Simulation summary

The reaction MoH2(C5H5)* + H2 → MoH3(C5H5)* + H* (with that H on an atom that held the fragment) on amorphous Si3N4 with 4.3 NH2 and 4.3 NH per nm², carrying the product of N-H* + MoCp2H2 → N-MoH2(C5H5)* + CpH (1.16 nm² cell) was studied in r2SCAN+rVV10 (remark: its edge-sharing tetrahedra may be unusually reactive; one patch of a glass that a learned potential made; the slab has a lower form), where its H–N bond length of the newly formed bond in the product equals 1.02 angstrom and its Mo–H bond length of the newly formed bond in the product equals 1.76 angstrom.